{"formula": "ordered Mg0.5Zn0.5Te", "sg": "P3m1", "case": "(11-20)-oriented surface, 6.6 Å film", "xc": "DFT (PBEsol)", "surface energy [J m⁻²]": 0.32}
{"formula": "Co3 Fe1", "sg": "Pmmm", "case": "(110)-oriented surface, 8.0 Å film", "xc": "DFT (PBEsol)", "work function φ [eV]": 5.17}
{"formula": "rock-salt SnSb", "sg": "Fm-3m", "case": "Bi substituting for Sn, 1 in 16", "xc": "DFT (r2SCAN)", "electronic density of states near the Fermi level (within about 0.4 eV) [states/eV per atom]": 0.431}
{"formula": "Cu2 O1", "sg": "Pn-3m", "xc": "DFT (r2SCAN)", "bulk modulus K [GPa]": 127, "observed": "bulk modulus 111.96 GPa (Cu2 O1 type, adiabatic, Hill average from single-crystal elastic constants, ultrasonic pulse)"}
{"formula": "ordered Hf0.5Ti0.5N", "sg": "P4/mmm", "case": "C atom occupying a N lattice site (C_N) (next to 2 Hf and 4 Ti), 6.25% C", "xc": "DFT (PBEsol)", "length of lattice vector a [Å]": 3.096, "cell parameter along the c axis [Å]": 4.375, "average distance from the impurity site to the 6 nearest atoms [Å]": 2.161, "relative change in volume per atom [%]": 0.385}
{"formula": "HgSn3", "sg": "P63/mmc", "case": "(0001) surface, 11.0 Å film", "xc": "DFT (PBE)", "calculated electronic band gap [eV]": 0.00}
{"formula": "Ge2 Pb1 Se4 Sn1", "sg": "Pm", "xc": "r²SCAN+rVV10", "volume per atom [A^3/atom]": 25.6}
{"formula": "C1 Hf1 Mo1", "sg": "Pnma", "xc": "DFT (PBE)", "electronic density of states near the Fermi level (within about 0.4 eV) [states/eV per atom]": 0.540}
{"formula": "3R-WS2", "sg": "R3m", "case": "2D sheet, 3 layers", "xc": "SevenNet-0+D3(BJ) (machine-learned potential)", "cleavage energy Ecl [J m⁻²]": 0.53}
{"formula": "ordered K2Se0.5Te0.5", "sg": "R-3m", "case": "(11-20)-oriented surface, 8.3 Å film", "xc": "HSE06@PBE", "valence band maximum below the vacuum level [eV]": 4.31}
{"formula": "MgHg2Te3", "sg": "I-4m2", "case": "(100) surface, 4.6 Å film", "xc": "DFT (PBE)", "calculated min. direct gap [eV]": 1.475}
{"formula": "D022 NbAl3", "xc": "DFT (PBEsol)", "length of lattice vector a [Å]": 3.823, "cell parameter along the c axis [Å]": 8.566, "ρ_calc [g cm⁻³]": 4.611, "⟨dNN⟩ [Å]": 2.703, "mean bond length at the Nb site for 12-fold coordination [Å]": 2.815, "observed": "a = 3.842, c = 8.604 Å (D0_22, polycrystal, about 0.6 at.% Ni dissolved, X-ray diffraction); NbAl3 (DO22, I4/mmm): density 4.5 g/cm³ (approximate)"}
{"formula": "ordered Hf0.4Zr0.6S2", "sg": "C2/m", "case": "2D sheet, 2 layers", "xc": "PBE+D3(BJ)", "electron affinity χ [eV]": 5.32}
{"formula": "ordered W0.5Mo0.5S2", "sg": "P-6m2", "case": "neutral Mo vacancy (V_Mo), under +2% of biaxial strain in the (0001) plane, 24-atom cell", "xc": "DFT (LDA)", "remark": "doubtful: the moment doesn't fit the electron count, so bands are partly filled on this k-mesh", "cell spin magnetic moment [Bohr magnetons]": 1.377, "highest spin magnetic moment among all atomic sites [Bohr magnetons]": 0.206}
{"formula": "Cd3 Se2 Te1", "sg": "P3m1", "case": "(11-20)-oriented surface, 6.7 Å film", "xc": "HSE06@PBE", "calculated min. direct gap [eV]": 2.101}
{"formula": "rock-salt SrSe", "sg": "Fm-3m", "case": "(110) surface, 13.2 Å film", "xc": "DFT (r2SCAN)", "surface energy [J m⁻²]": 0.81}